Simulation summary

reaction Ru(Me-amd)* + O* → Ru* + CH3NC(CH3)(O)NCH3* on Ru(10-15), Me-amd: N,N'-dimethylacetamidinate | optB88-vdW//rev-vdW-DF2 (remark: the same calculation in rev-vdW-DF2 missed its lab check; the saddle has no imaginary mode on a rigid slab; the saddle is only one stage's, and another may be higher; the barrier may be too low, as DFT didn't follow the whole path; DFT didn't follow the whole path) | activation barrier from the separately adsorbed reactants 2.51 eV
the reaction Ti(N(CH3)2)* + H* → Ti* + HN(CH3)2* on Al-terminated γ-TiAl(110) | RPBE//rev-vdW-DF2 (remark: the saddle is only one stage's, and another may be higher; DFT didn't follow the whole path) | activation barrier from the separately adsorbed reactants 1.15 eV